First-principles data

Calculations on Au3Ge4PdSr2 (space group I2_12_12_1, No. 24) with optB88-vdW (remark: doubtful: it includes the strain energy of another functional's geometry) yield a configurational energy (C222 ordering taken as zero) of 1.469 meV per atom.
Calculations on AlGa2P3 (space group I-4m2, No. 119) with PBEsol (remark: doubtful: it includes the strain energy of another functional's geometry) yield a configurational energy (C222 ordering taken as zero) of -0.428 meV per atom.